Computed values

Within r2SCAN+rVV10, bare m-HfO$_2$(001) with adsorbed OH (coverage 0.95 per nm², intact) (remark: the surface is metastable, as it has a lower form; a bond of the surface opens) is found to have a d$_{min}$(O_ads-Hf_surf) of 2.12 Å and a maximum change in O–H bond length upon adsorption of -0.009 Å.